Relaxed structures from a DFT study of Si on Au's site at the 1/2⟨110⟩ 60° dislocation in Au (Fm-3m)

They can include metastable forms and reference structures, such as a clean host or a free molecule. Learned potentials proposed many of the starting structures, and made any amorphous part.

The defect in the dipole's cell (Au629Si), relaxed in PBEsol with the first 429 atoms held:
630
Lattice="43.9403 0 -0.7218 1.2405 28.2963 0.7132 0 0 8.6613" pbc="T T T"
Au 20.598 1.246 -0.286
Au 27.482 3.318 -0.309
Au 32.586 3.256 -0.284
Au 22.343 3.484 -0.265
Au 42.462 10.467 -0.264
Au 44.093 12.923 -0.321
Au 37.706 3.279 -0.156
Au 29.203 5.614 -0.243
Au 34.266 5.583 -0.192
Au 24.117 5.735 -0.234
Au 30.933 7.942 -0.177
Au 25.957 8.037 -0.189
Au 40.888 8.031 -0.162
Au 41.219 1.049 -0.068
Au 39.33 5.637 -0.109
Au 35.922 7.942 -0.146
Au 42.842 3.41 -0.025
Au 21.354 15.452 0.074
Au 19.93 20.302 0.224
Au 3.418 10.666 0.269
Au 1.867 8.208 0.388
Au 1.799 15.387 0.369
Au 20.11 27.293 0.397
Au 0.494 5.775 0.713
Au 44.384 24.811 0.692
Au 2.457 1.239 0.805
Au 4.097 3.591 0.917
Au 23.183 1.144 1.118
Au 7.662 1.351 1.085
Au 30.035 3.273 1.136
Au 18.012 1.334 1.193
Au 12.848 1.4 1.218
Au 35.143 3.259 1.212
Au 24.919 3.391 1.15
Au 19.751 3.582 1.217
Au 31.735 5.588 1.218
Au 26.666 5.664 1.198
Au 21.545 5.822 1.233
Au 5.761 5.899 1.224
Au 43.357 8.107 1.224
Au 40.011 10.398 1.245
Au 41.647 12.837 1.196
Au 43.294 15.285 1.17
Au 38.634 0.983 1.28
Au 9.334 3.659 1.262
Au 14.542 3.7 1.284
Au 36.798 5.597 1.295
Au 16.305 5.97 1.303
Au 33.429 7.931 1.283
Au 28.44 7.978 1.257
Au 38.409 7.977 1.301
Au 23.492 8.119 1.263
Au 18.646 8.322 1.307
Au 25.274 10.454 1.323
Au 43.805 1.14 1.448
Au 40.27 3.332 1.357
Au 41.872 5.698 1.374
Au 11.007 5.981 1.366
Au 9.122 8.33 1.445
Au 13.89 8.419 1.369
Au 20.42 10.669 1.357
Au 15.572 10.831 1.417
Au 22.11 13.006 1.426
Au 10.721 10.801 1.496
Au 12.356 13.234 1.533
Au 17.24 13.196 1.471
Au 18.917 15.545 1.533
Au 4.005 22.616 1.545
Au 2.067 27.171 1.468
Au 5.866 10.718 1.619
Au 7.485 13.149 1.627
Au 9.132 15.587 1.625
Au 14.023 15.634 1.564
Au 20.619 17.889 1.6
Au 10.79 18.008 1.618
Au 15.715 18.008 1.606
Au 7.477 20.34 1.625
Au 12.456 20.394 1.639
Au 9.081 22.722 1.625
Au 5.604 24.982 1.56
Au 7.237 27.334 1.633
Au 4.296 8.295 1.67
Au 4.246 15.476 1.737
Au 5.88 17.917 1.686
Au 2.531 20.204 1.712
Au 17.445 20.357 1.665
Au 14.144 22.739 1.703
Au 19.211 22.674 1.725
Au 10.732 25.063 1.705
Au 0.971 10.565 1.813
Au 2.598 13.026 1.765
Au 0.98 17.745 1.847
Au 20.953 24.951 1.775
Au 15.841 25.058 1.786
Au 22.688 27.201 1.808
Au 12.407 27.382 1.825
Au 17.54 27.356 1.858
Au 43.414 27.073 2.108
Au 1.488 3.501 2.22
Au 3.093 5.848 2.314
Au 5.052 1.319 2.366
Au 20.598 1.246 2.601
Au 10.262 1.38 2.627
Au 27.482 3.318 2.578
Au 32.586 3.256 2.603
Au 22.343 3.484 2.622
Au 6.723 3.623 2.591
Au 29.203 5.614 2.644
Au 42.462 10.467 2.623
Au 44.093 12.923 2.566
Au 44.024 20.101 2.555
Au 15.429 1.388 2.66
Au 37.706 3.279 2.731
Au 11.938 3.695 2.737
Au 17.148 3.66 2.698
Au 34.266 5.583 2.695
Au 24.117 5.735 2.653
Au 18.942 5.908 2.709
Au 30.933 7.942 2.711
Au 35.922 7.942 2.741
Au 25.957 8.037 2.698
Au 40.888 8.031 2.725
Au 21.054 8.219 2.725
Au 41.219 1.049 2.819
Au 39.33 5.637 2.779
Au 8.383 5.939 2.796
Au 13.651 5.997 2.784
Au 11.514 8.386 2.846
Au 16.263 8.397 2.781
Au 22.843 10.556 2.78
Au 17.998 10.77 2.828
Au 42.842 3.41 2.863
Au 13.146 10.839 2.897
Au 19.678 13.114 2.891
Au 14.798 13.238 2.943
Au 1.439 22.538 2.922
Au 3.031 24.902 2.941
Au 6.713 8.3 2.967
Au 8.297 10.752 2.992
Au 9.92 13.196 3.019
Au 21.354 15.452 2.961
Au 11.576 15.624 3.033
Au 16.472 15.608 2.99
Au 18.173 17.963 3.049
Au 6.548 22.679 3.028
Au 4.653 27.264 2.984
Au 5.044 13.1 3.134
Au 6.69 15.538 3.118
Au 8.333 17.971 3.086
Au 13.252 18.023 3.052
Au 4.998 20.283 3.091
Au 19.93 20.302 3.111
Au 9.963 20.378 3.069
Au 14.952 20.387 3.098
Au 11.613 22.74 3.112
Au 8.168 25.039 3.072
Au 3.418 10.666 3.156
Au 3.428 17.845 3.199
Au 16.676 22.719 3.165
Au 18.393 25.019 3.232
Au 13.289 25.069 3.204
Au 9.827 27.364 3.191
Au 1.867 8.208 3.275
Au 1.799 15.387 3.256
Au 20.11 27.293 3.284
Au 14.975 27.384 3.3
Au 0.494 5.775 3.6
Au 44.384 24.811 3.579
Au 2.457 1.239 3.692
Au 4.097 3.591 3.804
Au 23.183 1.144 4.005
Au 7.662 1.351 3.972
Au 30.035 3.273 4.023
Au 24.919 3.391 4.037
Au 18.012 1.334 4.08
Au 12.848 1.4 4.105
Au 35.143 3.259 4.099
Au 19.751 3.582 4.104
Au 9.334 3.659 4.149
Au 31.735 5.588 4.105
Au 26.666 5.664 4.085
Au 21.545 5.822 4.12
Au 5.761 5.899 4.111
Au 28.44 7.978 4.144
Au 43.357 8.107 4.111
Au 40.011 10.398 4.132
Au 41.647 12.837 4.083
Au 43.294 15.285 4.057
Au 38.634 0.983 4.167
Au 40.27 3.332 4.244
Au 14.542 3.7 4.171
Au 36.798 5.597 4.182
Au 16.305 5.97 4.191
Au 33.429 7.931 4.17
Au 38.409 7.977 4.188
Au 23.492 8.119 4.15
Au 18.646 8.322 4.194
Au 25.274 10.454 4.21
Au 20.42 10.669 4.245
Au 43.805 1.14 4.335
Au 41.872 5.698 4.261
Au 11.007 5.981 4.253
Au 9.122 8.33 4.332
Au 13.89 8.419 4.257
Au 15.572 10.831 4.304
Au 22.11 13.006 4.313
Au 10.721 10.801 4.383
Au 12.356 13.234 4.42
Au 17.24 13.196 4.358
Au 18.917 15.545 4.42
Au 4.005 22.616 4.433
Au 5.604 24.982 4.447
Au 2.067 27.171 4.355
Au 5.866 10.718 4.506
Au 7.485 13.149 4.514
Au 9.132 15.587 4.512
Au 14.023 15.634 4.451
Au 20.619 17.889 4.487
Au 10.79 18.008 4.505
Au 15.715 18.008 4.493
Au 7.477 20.34 4.512
Au 12.456 20.394 4.526
Au 9.081 22.722 4.512
Au 7.237 27.334 4.52
Au 4.296 8.295 4.557
Au 4.246 15.476 4.624
Au 5.88 17.917 4.573
Au 2.531 20.204 4.599
Au 17.445 20.357 4.552
Au 14.144 22.739 4.59
Au 19.211 22.674 4.612
Au 10.732 25.063 4.592
Au 0.971 10.565 4.7
Au 2.598 13.026 4.652
Au 0.98 17.745 4.734
Au 20.953 24.951 4.662
Au 15.841 25.058 4.673
Au 22.688 27.201 4.695
Au 12.407 27.382 4.712
Au 17.54 27.356 4.746
Au 43.414 27.073 4.996
Au 1.488 3.501 5.107
Au 3.093 5.848 5.201
Au 5.052 1.319 5.253
Au 44.024 20.101 5.442
Au 20.598 1.246 5.488
Au 10.262 1.38 5.514
Au 15.429 1.388 5.547
Au 27.482 3.318 5.465
Au 32.586 3.256 5.49
Au 22.343 3.484 5.51
Au 6.723 3.623 5.478
Au 29.203 5.614 5.531
Au 24.117 5.735 5.54
Au 42.462 10.467 5.51
Au 44.093 12.923 5.453
Au 37.706 3.279 5.618
Au 11.938 3.695 5.624
Au 17.148 3.66 5.586
Au 34.266 5.583 5.582
Au 18.942 5.908 5.596
Au 30.933 7.942 5.598
Au 35.922 7.942 5.628
Au 25.957 8.037 5.586
Au 40.888 8.031 5.612
Au 21.054 8.219 5.612
Au 41.219 1.049 5.706
Au 39.33 5.637 5.666
Au 8.383 5.94 5.683
Au 13.651 5.997 5.671
Au 11.514 8.386 5.733
Au 16.263 8.397 5.668
Au 22.843 10.556 5.667
Au 17.998 10.77 5.715
Au 42.842 3.41 5.75
Au 13.145 10.839 5.784
Au 19.678 13.114 5.778
Au 14.798 13.238 5.83
Au 21.354 15.452 5.848
Au 1.439 22.538 5.809
Au 3.031 24.902 5.828
Au 6.713 8.3 5.855
Au 8.297 10.752 5.879
Au 9.92 13.196 5.906
Au 11.576 15.624 5.92
Au 16.472 15.608 5.877
Au 13.252 18.023 5.939
Au 18.173 17.963 5.936
Au 6.548 22.679 5.916
Au 4.653 27.264 5.871
Au 3.418 10.666 6.043
Au 5.044 13.1 6.021
Au 6.69 15.538 6.005
Au 8.333 17.971 5.973
Au 4.998 20.283 5.978
Au 19.93 20.302 5.998
Au 9.963 20.378 5.956
Au 14.952 20.387 5.985
Au 11.613 22.74 5.999
Au 8.168 25.039 5.959
Au 1.799 15.387 6.143
Au 3.428 17.845 6.086
Au 16.676 22.719 6.052
Au 18.393 25.019 6.119
Au 13.289 25.069 6.091
Au 9.827 27.364 6.078
Au 1.867 8.208 6.162
Au 20.11 27.293 6.171
Au 14.975 27.384 6.187
Au 0.494 5.775 6.487
Au 44.384 24.811 6.466
Au 2.457 1.239 6.579
Au 4.097 3.591 6.692
Au 23.183 1.144 6.893
Au 7.662 1.351 6.859
Au 30.035 3.273 6.91
Au 24.919 3.391 6.925
Au 43.294 15.285 6.944
Au 18.012 1.334 6.968
Au 12.848 1.4 6.992
Au 35.143 3.259 6.987
Au 19.751 3.582 6.991
Au 9.334 3.659 7.037
Au 31.735 5.588 6.992
Au 26.666 5.664 6.973
Au 21.545 5.822 7.007
Au 5.761 5.899 6.998
Au 28.44 7.978 7.031
Au 23.492 8.119 7.038
Au 43.357 8.107 6.999
Au 40.011 10.398 7.019
Au 41.647 12.837 6.971
Au 38.634 0.983 7.053
Au 40.27 3.332 7.131
Au 14.542 3.7 7.058
Au 36.798 5.597 7.069
Au 41.872 5.698 7.149
Au 11.007 5.981 7.14
Au 16.305 5.97 7.078
Au 33.429 7.931 7.057
Au 38.409 7.977 7.075
Au 18.646 8.322 7.081
Au 13.89 8.419 7.144
Au 25.274 10.454 7.098
Au 20.42 10.669 7.131
Au 43.805 1.14 7.223
Au 9.122 8.33 7.219
Au 15.572 10.831 7.191
Au 22.11 13.006 7.2
Au 17.24 13.196 7.245
Au 2.067 27.171 7.242
Au 10.721 10.801 7.27
Au 12.356 13.234 7.307
Au 18.917 15.545 7.307
Au 14.023 15.634 7.338
Au 4.005 22.616 7.32
Au 5.604 24.982 7.334
Au 4.296 8.295 7.444
Au 5.866 10.718 7.393
Au 7.485 13.149 7.402
Au 9.132 15.587 7.399
Au 20.619 17.889 7.374
Au 10.79 18.008 7.392
Au 15.715 18.008 7.38
Au 7.477 20.34 7.399
Au 12.456 20.394 7.413
Au 17.445 20.357 7.439
Au 9.081 22.722 7.399
Au 7.237 27.334 7.407
Au 2.598 13.026 7.539
Au 4.246 15.476 7.511
Au 5.88 17.917 7.461
Au 2.531 20.204 7.486
Au 14.144 22.739 7.477
Au 19.211 22.674 7.499
Au 20.953 24.951 7.549
Au 10.732 25.063 7.479
Au 0.971 10.565 7.586
Au 0.98 17.745 7.621
Au 15.841 25.058 7.56
Au 22.688 27.201 7.582
Au 12.407 27.382 7.599
Au 17.54 27.356 7.633
Au 43.414 27.073 7.883
Au 1.488 3.502 7.994
Au 5.052 1.319 8.14
Au 3.093 5.848 8.088
Au 44.024 20.101 8.33
Au 10.262 1.38 8.401
Au 15.429 1.388 8.434
Au 6.723 3.623 8.365
Au 11.938 3.695 8.511
Au 17.148 3.66 8.472
Au 18.942 5.908 8.483
Au 21.054 8.219 8.499
Au 8.383 5.939 8.569
Au 13.651 5.997 8.558
Au 11.514 8.386 8.62
Au 16.263 8.397 8.555
Au 22.843 10.556 8.554
Au 17.998 10.77 8.602
Au 6.713 8.3 8.741
Au 13.146 10.839 8.671
Au 19.678 13.114 8.665
Au 14.798 13.238 8.717
Au 1.439 22.538 8.695
Au 3.031 24.902 8.715
Au 8.297 10.752 8.766
Au 9.92 13.196 8.793
Au 11.576 15.624 8.807
Au 16.472 15.608 8.764
Au 13.252 18.023 8.826
Au 18.173 17.963 8.823
Au 9.963 20.378 8.843
Au 6.548 22.679 8.802
Au 8.168 25.039 8.846
Au 4.653 27.264 8.757
Au 5.044 13.1 8.908
Au 6.69 15.538 8.892
Au 8.333 17.971 8.86
Au 4.998 20.283 8.865
Au 14.952 20.387 8.872
Au 11.613 22.74 8.886
Au 16.676 22.719 8.939
Au 3.428 17.845 8.973
Au 18.393 25.019 9.006
Au 13.289 25.069 8.977
Au 9.827 27.364 8.965
Au 14.975 27.384 9.074
Au 30.899 0.94 -0.375
Au 25.766 1.05 -0.356
Au 36.041 0.955 -0.276
Au 37.557 10.347 -0.159
Au 39.203 12.779 -0.19
Au 40.848 15.216 -0.203
Au 42.471 17.649 -0.218
Au 32.638 10.306 -0.13
Au 27.72 10.378 -0.126
Au 29.423 12.735 -0.069
Au 34.317 12.706 -0.111
Au 35.978 15.127 -0.1
Au 37.596 17.573 -0.067
Au 24.541 12.896 -0.037
Au 31.102 15.114 -0.029
Au 26.217 15.236 0.033
Au 32.739 17.568 -0.028
Au 39.162 20.02 -0.029
Au 27.906 17.58 0.095
Au 23.056 17.793 0.144
Au 29.716 19.948 0.116
Au 34.318 19.968 0.065
Au 32.188 22.277 0.136
Au 37.503 22.385 0.139
Au 24.865 20.126 0.197
Au 26.892 22.435 0.228
Au 33.914 24.608 0.195
Au 28.702 24.692 0.25
Au 21.753 22.6 0.272
Au 39.152 24.7 0.332
Au 23.522 24.86 0.307
Au 30.447 26.933 0.271
Au 35.599 26.935 0.295
Au 25.271 27.101 0.33
Au 40.819 27.001 0.546
Au 42.772 22.467 0.582
Au 33.463 0.938 1.095
Au 28.339 0.973 1.07
Au 30.176 10.327 1.315
Au 35.1 10.314 1.304
Au 36.761 12.734 1.298
Au 38.41 15.172 1.297
Au 40.023 17.603 1.315
Au 41.588 20.023 1.273
Au 31.87 12.703 1.352
Au 26.976 12.798 1.39
Au 28.653 15.143 1.45
Au 33.537 15.113 1.371
Au 35.167 17.53 1.41
Au 23.786 15.345 1.499
Au 30.325 17.49 1.501
Au 36.746 19.994 1.482
Au 25.482 17.685 1.568
Au 32.014 19.888 1.568
Au 27.288 20.024 1.607
Au 34.88 22.343 1.575
Au 29.531 22.361 1.639
Au 31.321 24.607 1.648
Au 22.412 20.22 1.661
Au 40.111 22.416 1.699
Au 24.313 22.515 1.696
Au 36.537 24.662 1.668
Au 26.107 24.764 1.72
Au 33.018 26.913 1.71
Au 27.859 27.009 1.743
Au 38.203 26.969 1.834
Au 41.771 24.727 1.987
Au 30.898 0.937 2.512
Au 25.765 1.051 2.53
Au 36.041 0.954 2.612
Au 37.557 10.347 2.728
Au 39.203 12.78 2.698
Au 40.848 15.216 2.684
Au 42.472 17.649 2.668
Au 32.637 10.307 2.755
Au 27.718 10.375 2.761
Au 29.419 12.726 2.819
Au 34.317 12.699 2.77
Au 35.973 15.129 2.783
Au 37.588 17.575 2.819
Au 24.541 12.896 2.851
Au 31.096 15.081 2.861
Au 26.217 15.236 2.92
Au 32.759 17.459 2.894
Au 39.159 20.019 2.862
Au 27.899 17.578 2.984
Au 23.06 17.795 3.034
Au 29.645 19.933 3.032
Au 34.391 19.932 2.977
Au 32.213 22.323 3.046
Au 37.495 22.375 3.026
Au 24.879 20.129 3.094
Au 26.9 22.424 3.111
Au 33.925 24.615 3.083
Au 28.711 24.672 3.127
Au 21.753 22.601 3.158
Au 39.145 24.697 3.218
Au 23.522 24.86 3.192
Au 30.445 26.927 3.164
Au 35.599 26.935 3.183
Au 25.27 27.102 3.215
Au 40.815 26.998 3.433
Au 42.774 22.467 3.468
Au 33.46 0.936 3.981
Au 28.338 0.975 3.957
Au 30.174 10.324 4.203
Au 35.099 10.313 4.192
Au 31.869 12.689 4.245
Au 36.759 12.732 4.184
Au 38.408 15.171 4.182
Au 40.023 17.601 4.198
Au 41.588 20.022 4.159
Au 26.976 12.799 4.278
Au 28.652 15.145 4.338
Au 33.543 15.073 4.266
Au 35.174 17.522 4.313
Au 23.787 15.348 4.386
Au 30.324 17.492 4.385
Au 32.02 19.856 4.395
Au 36.734 19.994 4.408
Au 25.489 17.691 4.458
Au 27.327 20.036 4.539
Au 22.412 20.221 4.547
Au 34.874 22.329 4.46
Au 29.514 22.352 4.524
Au 40.116 22.418 4.583
Au 24.312 22.518 4.582
Au 31.321 24.579 4.552
Au 36.526 24.658 4.555
Au 26.106 24.767 4.6
Au 33.011 26.907 4.598
Au 27.858 27.011 4.623
Au 38.198 26.966 4.721
Au 41.774 24.728 4.874
Au 30.899 0.938 5.399
Au 25.765 1.05 5.418
Au 36.038 0.952 5.497
Au 32.638 10.302 5.645
Au 37.557 10.347 5.615
Au 27.719 10.377 5.648
Au 39.202 12.779 5.584
Au 40.848 15.215 5.571
Au 42.471 17.648 5.555
Au 29.42 12.731 5.707
Au 34.317 12.696 5.664
Au 24.541 12.897 5.737
Au 35.975 15.12 5.672
Au 37.599 17.568 5.705
Au 39.165 20.019 5.747
Au 31.097 15.092 5.751
Au 26.218 15.239 5.807
Au 32.755 17.471 5.785
Au 27.913 17.59 5.872
Au 23.058 17.794 5.919
Au 34.263 19.949 5.925
Au 37.506 22.385 5.909
Au 29.804 19.969 5.985
Au 24.872 20.128 5.974
Au 32.183 22.208 5.96
Au 26.887 22.441 5.999
Au 21.753 22.601 6.045
Au 33.897 24.592 5.964
Au 28.7 24.692 6.004
Au 30.447 26.929 6.046
Au 39.153 24.7 6.104
Au 23.522 24.861 6.08
Au 35.588 26.93 6.067
Au 25.271 27.102 6.103
Au 40.818 27 6.319
Au 42.774 22.467 6.356
Au 28.338 0.974 6.844
Au 33.461 0.937 6.868
Au 41.589 20.022 7.047
Au 30.175 10.326 7.091
Au 35.1 10.315 7.08
Au 31.869 12.696 7.132
Au 36.761 12.732 7.073
Au 38.41 15.169 7.071
Au 40.025 17.601 7.088
Au 26.976 12.799 7.165
Au 28.652 15.148 7.226
Au 33.539 15.096 7.161
Au 35.182 17.519 7.188
Au 23.786 15.346 7.273
Au 30.331 17.509 7.268
Au 25.486 17.685 7.342
Au 36.738 19.995 7.263
Au 34.913 22.37 7.343
Au 27.305 20.031 7.389
Si 32.028 20.04 7.42
Au 22.409 20.221 7.433
Au 29.467 22.405 7.421
Au 31.32 24.595 7.42
Au 36.543 24.675 7.441
Au 40.116 22.418 7.472
Au 24.31 22.518 7.47
Au 26.105 24.769 7.492
Au 33.017 26.909 7.483
Au 27.858 27.012 7.513
Au 38.206 26.972 7.608
Au 41.774 24.728 7.761
